Computed values

According to DFT-r2SCAN, Zn-substituted Si<sub>3</sub>Ge (P-4m2, 2.08% of Si atoms replaced, dopant density 7.5×10²⁰ cm⁻³) (chemically ordered alloy, neutral supercell dopants, site coordinated by 2 Si + 2 Ge, host r2SCAN lattice constants, mm2 site symmetry) (remark: not checked against measurements; another form is close in energy, and other methods may prefer it) has a mean nearest-neighbour distance of zinc of 2.394 Å, a shortest distance from Zn to an atom in its first coordination shell of 2.361 Å, a maximum nearest-neighbour distance of Zn of 2.428 Å, an off-centre displacement of zinc of 0.06 Å, an average first-nearest-neighbor (1NN) distance at the host site prior to substitution of 2.379 Å and a mean stress-free linear lattice strain of 0.045 %.

According to DFT-r2SCAN, 3C-SiC (F-43m) with Zn on 6.25% of the Si sites (3.0×10²¹ cm⁻³) (periodic array of neutral dopants, at the undoped r2SCAN lattice, site symmetry -43m) (remark: not checked against measurements) has a mean nearest-neighbour distance of zinc of 2.038 Å, an off-centre displacement of zinc of 0.00 Å, a total magnetic moment per dopant of 1.99 Bohr magnetons and an average first-nearest-neighbor (1NN) distance at the host site prior to substitution of 1.887 Å.